{"formula": "CuScO2 containing 10^20.5 Mg atoms/cm³, grown at 1100 °C, anion richness 1 (0 = anion-poor, 1 = anion-rich) and copper share 1", "xc": "HSE06 defect energies in mass-action equilibrium", "log10 p (cm^-3)": 19.67, "log₁₀ of the solute saturation concentration in cm⁻³": 20.21, "supersaturation of the dopant [eV]": 0.143}
{"formula": "BaRh2B2H(001) surface", "sg": "I4mm, #107", "xc": "r2SCAN", "surface energy per unit area [J m⁻²]": 0.80}
{"formula": "Hf3Os(110) surface", "sg": "Pm-3m, #221", "xc": "PBE", "surface energy per unit area [J m⁻²]": 1.23}
{"formula": "TlSbO2", "sg": "P21/m", "case": "(100) surface", "xc": "band alignment in G0W0 (on r2SCAN's bands)", "E_vac − E_VBM (G0W0, lowest-energy surface) [eV]": 5.97, "depth of the G0W0 quasiparticle conduction band edge below the vacuum level [eV]": 2.58}
{"formula": "PbOF(11-1) surface", "sg": "P2/c, #13", "xc": "optB86b-vdW", "remark": "may be polar", "surface energy per unit area [J m⁻²]": 0.56}
{"formula": "orthorhombic perovskite strontium metaplumbate", "xc": "r2SCAN+rVV10", "ρ [g cm⁻³]": 7.80, "energy above the lowest-energy combination of other phases [meV per atom]": -36, "cohesive energy [eV per atom]": 4.72, "lab value": "density 7.79 g/cm³ (orthorhombic distorted perovskite)"}
{"formula": "Th3Pa", "sg": "Pm-3m, #221", "xc": "PBE", "ρ [g cm⁻³]": 12.80, "energy above the lowest-energy combination of other phases [meV per atom]": 69, "cohesive energy [eV per atom]": 6.38, "Fermi-level density of states [per eV per atom]": 1.64}
{"formula": "Dy3Cu4Ge4(011) surface", "sg": "Immm, #71", "xc": "r2SCAN", "surface energy per unit area [J m⁻²]": 1.39}